{"formula": "MgHgSn2As3P", "sg": "No. 1", "xc": "r²SCAN+rVV10", "remark": "doubtful: it includes the strain energy of another functional's geometry", "formation energy [eV per atom]": -0.2}
{"formula": "Mg3AsCl3", "sg": "No. 221", "xc": "DFT (PBEsol)", "formation energy [eV per atom]": -1.4}
{"formula": "HfSnS2Se2", "sg": "No. 12", "xc": "r²SCAN+rVV10", "formation energy [eV per atom]": -1.1}
{"formula": "Ag3BiSe4", "sg": "No. 12", "xc": "DFT-LDA", "remark": "doubtful: it includes the strain energy of another functional's geometry", "formation energy [eV per atom]": -0.1}
{"formula": "Cu2CdSiTe3Se", "sg": "No. 8", "xc": "DFT (PBEsol)", "formation energy [eV per atom]": -0.2}
{"formula": "Pb4SnS3Se2", "sg": "No. 44", "xc": "PET-OMAD-S (machine-learned potential)", "formation energy [eV per atom]": -0.5}
{"formula": "CsKCd2Cl4Br2", "sg": "No. 139", "xc": "PET-OMat-S (machine-learned potential)", "formation energy [eV per atom]": -1.5}
{"formula": "TiRu2Al3", "sg": "No. 6", "xc": "HSE06 hybrid DFT", "formation energy [eV per atom]": -0.6}
{"formula": "In3BP3As", "sg": "No. 160", "xc": "SevenNet-0 (machine-learned potential)", "formation energy [eV per atom]": 0.1}
{"formula": "MgAgPdZn", "sg": "No. 216", "xc": "rSCAN", "formation energy [eV per atom]": -0.4}
{"formula": "Ba2SrRuO6", "sg": "No. 148", "xc": "MACE-MPA-0 (machine-learned potential)", "remark": "not the ground state", "formation energy [eV per atom]": -2.3}
{"formula": "Nb2O5", "sg": "No. 40", "xc": "r2SCAN meta-GGA", "formation energy [eV per atom]": -2.7, "experiment": "Nb2O5 (phase not stated): formation enthalpy = -1905 kJ/mol, or -2.821 eV/atom (298 K)"}